Calculated properties

formula; space group; method; remark; E_mix (ref. AlAs and BAs, both F-43m) [meV/atom]
Al3BAs4; P-43m; revTPSS; -; 135.1
AlBAs2; P-4m2; LDA; doubtful: it includes the strain energy of another functional's geometry; 222.8
AlB3As4; P-43m; revTPSS; -; 213.0